| Formula | Space group | Case | Theory | Remark | Highest optical phonon frequency at Γ [1/cm] |
|---|---|---|---|---|---|
| Hf2NbSe2Te4 | P3m1, no. 156 | ε_[11-20] = +1%, uniaxial | rVV10 | without LO-TO splitting | 230 |